First-principles data

Compound	Space group	Case	Functional	Remark	Result
VW2CN2	P3m1, #156	neutral O_{i} center, 24-site supercell, all Δμ = 0 relative to the elemental phases	DFT-PBEsol	-	defect formation energy 4.6 eV
KNa2Cu3P2	R-3m	Ag substituting for Cu, 1 in 12	DFT-HSE06	-	substitutional energy 0.3 eV
Sr2SiO4	P21/m, #11	(010)-oriented surface, 14.2 Å thick film	DFT-PBEsol	-	CBM depth below vacuum 1.9 eV
KNCO	R3m, #160	(11-20)-oriented surface, 8.3 Å thick film	BLYP	-	surface formation energy 0.2 J/m2
Zr4CN3	P4/mmm, #123	S_{C} center, substitution level 1/4	r2SCAN+D3(BJ)	-	substitutional energy 0.3 eV
Ca2Au3Zn6	P-62m, #189	-	DFT-HSE06	doubtful: it includes the strain energy of another functional's geometry	E_form -0.4 eV/atom
Fr2ThAt6	Fm-3m, #225	-	DFT-HSE06	-	theoretical largest gap near EF 3.559 eV; theoretical energy gap between occupied and unoccupied states 3.559 eV
beta-InSe	-	Cd_{Se} center, substitution level 1/16	HSE06+D3(BJ)	doubtful: it includes the strain energy of another functional's geometry	substitutional energy 3.1 eV
Ca2Ir2Ga	Immm, #71	-	DFT-PBEsol	-	mean atomic volume 20 Å3/atom
SrPdAl3	I4mm, #107	-	optB86b-vdW	doubtful: it includes the strain energy of another functional's geometry	E_form -0.6 eV/atom
Ti5C4O	Immm, #71	(001)-oriented surface, 7.6 Å thick film	DFT-PBEsol	-	E_vac − EF 3.7 eV
CoGaGe	Pnma, #62	Fe_{Co} center, substitution level 1/8	DFT-HSE06	-	substitutional energy 1.1 eV